Crystal & Symmetry & Functional & Remark & Density [g/cm³] & observed \\
\hline
C$_{4}$Cr$_{16}$Si & C2/m & DFT-r2SCAN & - & 6.66 & - \\
CrMnIrGe (chromium manganese iridium germanide) & F$\bar{4}$3m & DFT-r2SCAN & elastically unstable & 11.3 & - \\
AsOScSr & Pmc2$_{1}$ & DFT-r2SCAN & elastically unstable & 3.74 & - \\
BN & Fmm2 & r2SCAN+rVV10 & elastically unstable & 2.31 & BN (phase not stated): density = 2.27 g/cm³ (theoretical density) \\